Q: What does PBEsol give for Mg4Pt2Ag intermetallic (R-3m)?
A: The formation energy is -0.59 eV per atom.

Task: estimate the r2SCAN+SOC result for a P substitutional on N (P(N)) (site 1 of 3) in CHf6N5 (R-3) (1 out of 20) (remark: doubtful: it includes the strain energy of another functional's geometry).
Answer: substitution energy 3.25 eV